DFT results

Within PET-OMat-S (machine-learned potential), In<sub>3</sub>PtIr<sub>2</sub>Mg<sub>3</sub> [P-62m, #189] (remark: without LO-TO splitting) is found to have a highest zone-center phonon of 297 cm⁻¹.
Within r2SCAN+D3(BJ), the (110) surface of CdPo [F-43m] (11.8 Å film) is found to have an electron affinity of 4.16 eV.
Within r2SCAN, the (100) surface of GaAu<sub>2</sub>CaGe [P4/nmm, #129] (4.3 Å thin film) is found to have a surface energy of 0.78 J/m².
Within r2SCAN, the (11-20) surface of VTiC<sub>2</sub> [P6<sub>3</sub>/mmc, #194] (6.0 Å thin film) (remark: doubtful: the cells may be in different spin or electronic states, so their differences needn't come from the stated change) is found to have a work function of 3.71 eV.
Within r2SCAN-L, substitutional antimony on the iridium site in CuIrCa<sub>2</sub>N [P4/mmm, #123] (on 1 of 6 sublattice sites) is found to have a density of states within about 0.4 eV of the Fermi level of 0.333 states/eV per atom.
Within PBEsol, substitutional zinc on the palladium site in L12 Pd<sub>3</sub>Fe (on 1 of 24 sublattice sites) is found to have a substitution energy of -0.61 eV.
Within HISS, substitutional calcium on the strontium site (site 2 of 2) in CuSr<sub>2</sub>Si [R3m, #160] (on 1 of 26 sublattice sites) (remark: doubtful: the cell isn't fully relaxed) is found to have a density of states within about 0.4 eV of the Fermi level of 0.498 states/eV per atom.
The (110) surface of Zn<sub>8</sub>Rh [I4/mmm, #139] (11.5 Å thin film) was studied in vdW-DF-cx (remark: doubtful), where its density of states within about 0.2 eV of the Fermi level equals 0.342 states/eV per atom.
Sr<sub>3</sub>BaSb<sub>4</sub>H<sub>4</sub> [P1, #1] was studied in LDA (remark: doubtful: it includes the strain energy of another functional's geometry), where its formation energy equals -0.75 eV per atom.
PtCo<sub>2</sub>Rh [I-4m2, #119] was studied in PBEsol, where its bulk modulus equals 231 GPa.
Substitutional silicon on the indium site (site 3 of 3) in Ga<sub>3</sub>In<sub>3</sub>P<sub>2</sub>Sb<sub>4</sub> [Cm, #8] (on 1 of 9 sublattice sites) was studied in PBEsol, where its substitution energy equals 0.29 eV.
The (100) surface of WSi2C3 [I-4m2] (7.8 Å film) was studied in LDA, where its work function equals 5.18 eV.
Within r2SCAN, a neutral missing carbon atom in HfTi<sub>3</sub>CN<sub>3</sub> [Amm2, #38] (32-site supercell) is found to have a density of states within about 0.4 eV of the Fermi level of 0.379 states/eV per atom.
Within HSE06, the (100) surface of CdGaNO [Pca21] (11.6 Å film) is found to have a calculated band gap of 1.77 eV.
The (10-10) surface of MgNi2In [P63/mmc] (11.1 Å film) was studied in PBEsol, where its work function equals 4.54 eV.
K<sub>2</sub>CsBr<sub>3</sub> [Immm, #71] was studied in PET-OMat-S (machine-learned potential) (remark: without LO-TO splitting), where its highest zone-center phonon equals 108 cm⁻¹.
Substitutional nickel on the cobalt site (site 2 of 3) in Co<sub>6</sub>Rh [I4/mmm, #139] (on 1 of 30 sublattice sites) was studied in r2SCAN, where its density of states within about 0.4 eV of the Fermi level equals 0.852 states/eV per atom, its spin polarisation near the Fermi level equals -63.57 %, its net spin moment of the cell equals 57.9 μB and its largest spin moment on one atom equals 1.951 μB.
Zn<sub>3</sub>TiSc<sub>2</sub> [P4/mmm, #123] was studied in HSE06, where its density of states within about 0.2 eV of the Fermi level equals 0.578 states/eV per atom.
Within HSE06, the (100) surface of MoTi<sub>4</sub>Zr<sub>2</sub>N<sub>7</sub> [C2/m, #12] (9.6 Å thin film) is found to have a work function of 2.85 eV.
Zn<sub>2</sub>CoMn [I4/mmm, #139] was studied in PBEsol, where its density of states within about 0.2 eV of the Fermi level equals 0.554 states/eV per atom, its mean Fermi velocity equals 4.199 10⁵ m/s, its spin polarisation near the Fermi level equals -37.65 % and its largest spin moment on one atom equals 3.207 μB.
A (110) film of CaCuBi (about 9 Å thick, with Ba for the outermost Ca) was studied in LDA, where its work function equals 1.73 eV.
A neutral nitrogen interstitial defect in AuLaSrGe [F-43m, #216] (32-site supercell) was studied in r2SCAN, where its density of states within about 0.4 eV of the Fermi level equals 0.263 states/eV per atom.
Within PBEsol, the (100) surface of Cu<sub>2</sub>Ag<sub>7</sub> [P-1, #2] (9.6 Å thin film) (remark: doubtful: a label or description may not fit the structure that was computed) is found to have a surface energy of 1.29 J/m².
Within EAM (force field), Cu<sub>2</sub>Ni<sub>7</sub> [P-62m, #189] is found to have a shear modulus (Hill average) of 48.53 GPa, a Young's modulus (Hill average) of 131.9 GPa, an elastic constant C11 of 232.8 GPa, an elastic constant C12 of 129.1 GPa, an elastic constant C13 of 90.58 GPa and an elastic constant C33 of 314.1 GPa.
Within PBEsol, AlLa<sub>2</sub>Si [P2<sub>1</sub>/m, #11] is found to have an elastic Debye temperature of 238.7 K.
Sn<sub>2</sub>VO<sub>6</sub> [C2/m, #12] was studied in GW (G0W0 from r2SCAN), where its calculated band gap equals 1.87 eV.
Substitutional magnesium on the calcium site in RuCaO<sub>4</sub> [I4<sub>1</sub>/amd, #141] (on 1 of 6 sublattice sites) was studied in r2SCAN, where its net spin moment of the cell equals 0.000 μB and its largest spin moment on one atom equals 0.895 μB.
Zn2Si33C35 [P1] (middle pair) was studied in HSE06 (remark: doubtful: it includes the strain energy of another functional's geometry), where its interaction energy of the pair (negative for attraction) equals -0.099 eV.
Within HSE06, a neutral Ni vacancy in HfNi4Si2 [P42/mnm] (28-atom cell) is found to have a density of states within about 0.4 eV of the Fermi level of 0.507 states/eV per atom.
Within HSE06, the (100) surface of Sc<sub>2</sub>S<sub>2</sub>Se [Immm, #71] (7.4 Å thin film) is found to have an electron affinity of 3.56 eV.
Within SCAN, GaAlPSb [Pm, #6] (remark: doubtful: it includes the strain energy of another functional's geometry) is found to have a formation energy of -0.33 eV per atom.
Within r2SCAN, the (0001) surface of NiPd<sub>3</sub> [P6<sub>3</sub>/mmc, #194] (8.8 Å thin film) is found to have a work function of 4.97 eV.